Compound	Symmetry	Case	Theory	Remark	Result
AuCuAg2	P4/mmm	-	r²SCAN+SOC	-	D(E) averaged from about 0.4 eV below to about 0.4 eV above E_F 0.268 states/eV per atom
Cs2I3BrF2	#107	-	PBEsol+D3(BJ)	doubtful: it includes the strain energy of another functional's geometry	formation energy per atom -1.65 eV/atom
MoRuGe	#187	(11-20) surface, 6.3 Å thick film	r²SCAN+D3(BJ)+SOC	doubtful: it includes the strain energy of another functional's geometry	surface formation energy 2.70 J/m²
Mn2AlO6	#162	(10-10) surface, 4.1 Å thick film	HSE06	-	total magnetic moment per atom 0.56 μB per atom